L12 CrPd$_3$, H$_{i}$ (q = 0) center, 32-atom cell / r2SCAN meta-GGA / density of states within about 0.4 eV of the Fermi energy: 1.054 states/eV per atom / total magnetic moment per cell: 0.001 Bohr magnetons / highest spin magnetic moment among all atomic sites: 3.568 Bohr magnetons
La2Y4Li5Ag in I4/mmm / GGA-PBEsol / cell volume per atom: 25 A^3/atom
Ca$_4$IrO$_6$ in #167, Ba$_{Ca}$ center (6-fold site), 1 in 16 / DFT-LDA / calculated largest eigenvalue gap in the neighborhood of the Fermi level: 2.271 eV / calculated energy gap between occupied and unoccupied states: 0.000 eV
(11-20) CsRhSe$_2$ surface in #164, 7.7 Å film / HSE06 hybrid DFT / calculated smallest direct gap: 1.343 eV
(001) MoCoGe surface in #62, 3.5 Å film / HSE06 hybrid DFT / calculated band gap E$_g$: 0.0 eV
HfRhPtIn in #119 / HSE06 hybrid DFT / calculated band gap E$_g$: 0.0 eV
Hf$_2$Sn$_2$PtSe$_{10}$ in #8 / HSE06 hybrid DFT / calculated smallest direct gap: 1.642 eV
ScGa$_3$Al$_2$N$_6$ in #115, Ga$_{Sc}$ (q = 0) center, 48-atom cell / DD-r2SCANH / calculated largest eigenvalue gap in the neighborhood of the Fermi level: 4.366 eV / calculated energy gap between occupied and unoccupied states: 4.366 eV
(100) Ti$_2$VSi$_2$Ge surface in #65, 10.6 Å film / r2SCAN meta-GGA / surface energy per unit area: 1.6 J/m²
(110) Zn$_2$OS surface in #122, 3.5 Å film / r2SCAN meta-GGA / calculated band gap E$_g$: 3.1 eV [experimental value: ZnO0.5S0.5 (alloy): band gap 2.6 eV (films by pulsed laser deposition and ALD)]
HfTi$_7$C$_2$N$_2$ in #25 / TASK / density of states within about 0.4 eV of the Fermi energy: 0.479 states/eV per atom
Sb$_6$S$_4$Te$_5$ in #8, ultrathin sheet, 1 layer / r2SCAN+D3(BJ) / CBM effective mass: 0.17 m₀